## CuMnB2O8 in C2
PBE results
magnetic moment per atom: 0.00 Bohr magnetons per atom

## Fe4Ga3Pd2Ti3 in P-3m1, #164
r2SCAN results
E_f: -0.37 eV/atom

## LiSmSe2 in P-3m1
r2SCAN+rVV10 results
remark: 4f moments left out
magnetic moment per atom: 0.00 Bohr magnetons per atom

## Mn2O4Si in Fd-3m, #227
PBE results
density ρ: 4.52 g/cm3
energy relative to competing phases: 118 meV atom⁻¹
E_coh: 5.43 eV/atom
expt.: Mn2O4Si (tephroite, Pnma): density 4.2 g/cm³

## Co2Ni4B3 in I4/mcm, no spin
r2SCAN results
E_f: -0.19 eV/atom

## SrHfTa2O8 in P2/c
HSE06 results
magnetic moment per atom: 0.00 Bohr magnetons per atom

## Co2(OH)3Br in R-3m
PBE results
density ρ: 3.96 g/cm3
energy relative to competing phases: 100 meV atom⁻¹
E_coh: 3.84 eV/atom

## Si3H3OBr7·2H2O in P1, #1
r2SCAN+D4 results
E_f: -0.89 eV/atom

## CuFe2Na2O6 in C2, #5
r2SCAN+U results
largest atomic magnetic moment: 3.94 μ_B
magnetization: 0.00 T
energy change from FM to the most stable non-FM ordering: -27 meV per magnetic atom

## CaO5SrY2 in Cmcm, #63
PBE results
volume: 15.0 Å^3/atom

## As4Au2Rb in I4/mmm, #139
r2SCAN+rVV10 results
volume: 25.7 Å^3/atom

## EuHO in P4/nmm, #129
r2SCAN+rVV10 results
E_f: -1.86 eV/atom

## Cl12Mn5Na2 in Pm, #6
r2SCAN+U+rVV10 results
density ρ: 2.64 g/cm3
energy relative to competing phases: 24 meV atom⁻¹

## AgLuTe2 in R-3m, #166
r2SCAN+rVV10 results
magnetic moment per atom: 0.00 Bohr magnetons per atom

## Bi2Pb13Pd2 in I4/mmm, #139
r2SCAN results
density ρ: 11.09 g/cm3
energy relative to competing phases: 43 meV atom⁻¹
E_coh: 2.95 eV/atom
total DOS at the Fermi energy: 0.53 per eV per atom

## Cl4O3U2 in C2/m, #12
r2SCAN+rVV10 results
density ρ: 6.39 g/cm3
energy relative to competing phases: 70 meV atom⁻¹
E_coh: 5.52 eV/atom